Computed values

According to DFT-HSE06, Nb on Hf's site next to Zr on Hf's site in monoclinic HfO2 (P21/c) (charge -1, spin 1, about C1 symmetry, nucleus: Hf with 7 O at 2.06 to 2.25 Å, 3.39 Å from the atom with the most spin) has a net spin on the atom (in its Voronoi cell) of 0.006 electrons and a net d spin on the atom (in its PAW sphere) of 0.005 electrons.